Computed values

Formula & Symmetry & Case & Method & Remark & Result \\
\hline
LaBi2 & Cmce & - & DFT (PBE) & doubtful & density of states within about 0.4 eV of the Fermi level 0.461 states/eV per atom \\
Al$_5$PAs$_3$Sb & Imm2, orthorhombic & (010) surface plane, 4.1 Å thick & DFT (PBE) & - & electron affinity 3.7 eV \\